{"formula": "α-quartz GeO2", "sg": "P3_121", "case": "substitutional Al on the Ge site, charge 0, spin 1/2, about C1 symmetry, nucleus: Ge with 4 O at 1.72 to 1.75 Å, 3.97 Å from the atom with the most spin", "xc": "PBEsol on HSE06 geometries", "remark": "HSE06, which gave the structure, may spread the hole too far", "⁷³Ge NQCC (eQV_zz/h) [MHz]": 14.6, "local spin population from Voronoi analysis [electrons]": -0.001}